Computed values

## orthorhombic AgCaSb [Pnma, orthorhombic], p-type transport
HSE06 + spin-orbit coupling results
Seebeck coefficient at 300 K (doping 1e+18 per cm³): 276 μV/K
Seebeck coefficient at 300 K (doping 1e+19 per cm³): 110 μV/K
Seebeck coefficient at 300 K (doping 1e+20 per cm³): 37 μV/K

## tetragonal tantalum oxide phosphate [P4/n, tetragonal], p-type transport
HSE06 + spin-orbit coupling results
Seebeck coefficient at 300 K (doping 1e+18 per cm³): 729 μV/K
Seebeck coefficient at 300 K (doping 1e+19 per cm³): 531 μV/K
Seebeck coefficient at 300 K (doping 1e+20 per cm³): 334 μV/K
Seebeck coefficient at 300 K (doping 1e+21 per cm³): 146 μV/K

## monoclinic CuGaS2O8 [C2/m, monoclinic], n-type carriers
HSE06 + spin-orbit coupling results
Seebeck coefficient at 300 K (doping 1e+18 per cm³): -417 μV/K
Seebeck coefficient at 300 K (doping 1e+19 per cm³): -225 μV/K
Seebeck coefficient at 300 K (doping 1e+20 per cm³): -75 μV/K

## AgNbO3 [Pm-3m], holes
r2SCAN + spin-orbit coupling results
Seebeck coefficient at 300 K (doping 1e+18 per cm³): 692 μV/K
Seebeck coefficient at 300 K (doping 1e+19 per cm³): 495 μV/K
Seebeck coefficient at 300 K (doping 1e+20 per cm³): 303 μV/K
Seebeck coefficient at 300 K (doping 1e+21 per cm³): 160 μV/K

## antiperovskite Mg3AsN, p-type transport
HSE06 + spin-orbit coupling results
Seebeck coefficient at 300 K (doping 1e+18 per cm³): 455 μV/K
Seebeck coefficient at 300 K (doping 1e+19 per cm³): 261 μV/K
Seebeck coefficient at 300 K (doping 1e+20 per cm³): 102 μV/K
Seebeck coefficient at 300 K (doping 1e+21 per cm³): 41 μV/K

## orthorhombic caesium hydroxide [Pnma, orthorhombic], p-type transport
HSE06 + spin-orbit coupling results
Seebeck coefficient at 300 K (doping 1e+18 per cm³): 808 μV/K
Seebeck coefficient at 300 K (doping 1e+19 per cm³): 609 μV/K
Seebeck coefficient at 300 K (doping 1e+20 per cm³): 412 μV/K
Seebeck coefficient at 300 K (doping 1e+21 per cm³): 224 μV/K

## orthorhombic YBa2GeS5 [Cmc21, orthorhombic], p-type transport
r2SCAN + spin-orbit coupling results
remark: The undoped crystal's own electrons and holes change the coefficient by 10 μV/K or more up to 10²¹ per cm³ at 300 K, up to 10²¹ at 600 K and up to 10²¹ at 900 K, and the second set's often at heavier doping and lower temperature too. Those values, of which some even have their sign reversed, hang on the overlap, and on giving electrons and holes the same relaxation time. r2SCAN can close a real gap. HSE06 gives these bands no gap
Seebeck coefficient at 300 K (doping 1e+18 per cm³): 2 μV/K
Seebeck coefficient at 300 K (doping 1e+19 per cm³): 2 μV/K
Seebeck coefficient at 300 K (doping 1e+20 per cm³): -1 μV/K
Seebeck coefficient at 300 K (doping 1e+21 per cm³): -3 μV/K

## trigonal potassium nickel(IV) periodate [P312, trigonal], n-type carriers
r2SCAN + spin-orbit coupling results
remark: The electrons are so heavy that they may hop rather than move in bands, which the calculation assumes
Seebeck coefficient at 300 K (doping 1e+18 per cm³): -757 μV/K
Seebeck coefficient at 300 K (doping 1e+19 per cm³): -558 μV/K
Seebeck coefficient at 300 K (doping 1e+20 per cm³): -361 μV/K
Seebeck coefficient at 300 K (doping 1e+21 per cm³): -170 μV/K

## hexagonal potassium strontium fluorocarbonate [P-6m2, hexagonal], n-type carriers
r2SCAN + spin-orbit coupling results
Seebeck coefficient at 300 K (doping 1e+18 per cm³): -431 μV/K
Seebeck coefficient at 300 K (doping 1e+19 per cm³): -239 μV/K
Seebeck coefficient at 300 K (doping 1e+20 per cm³): -83 μV/K

## tetragonal AlGaCu2S4 [I-42m, tetragonal], n-type carriers
HSE06 + spin-orbit coupling results
Seebeck coefficient at 300 K (doping 1e+18 per cm³): -314 μV/K
Seebeck coefficient at 300 K (doping 1e+19 per cm³): -137 μV/K
Seebeck coefficient at 300 K (doping 1e+20 per cm³): -40 μV/K

## hexagonal Ba3As2P [P-62m, hexagonal], n-type carriers
HSE06 + spin-orbit coupling results
Seebeck coefficient at 300 K (doping 1e+18 per cm³): -388 μV/K
Seebeck coefficient at 300 K (doping 1e+19 per cm³): -200 μV/K
Seebeck coefficient at 300 K (doping 1e+20 per cm³): -68 μV/K
Seebeck coefficient at 300 K (doping 1e+21 per cm³): -24 μV/K

## defect chalcopyrite CdAl2Se4 [I-4], holes
r2SCAN + spin-orbit coupling results
Seebeck coefficient at 300 K (doping 1e+18 per cm³): 648 μV/K
Seebeck coefficient at 300 K (doping 1e+19 per cm³): 451 μV/K
Seebeck coefficient at 300 K (doping 1e+20 per cm³): 265 μV/K
Seebeck coefficient at 300 K (doping 1e+21 per cm³): 112 μV/K